Simulation summary

- TaPd (space group P4/mmm): r2SCAN+SOC density of states within about 0.2 eV of the Fermi level 0.743 states/eV per atom, mean Fermi velocity 5.353 10⁵ m/s
- MoRu(100) (space group C2), t_film = 7.0 Å: r2SCAN meta-GGA density of states within about 0.2 eV of the Fermi level 1.015 states/eV per atom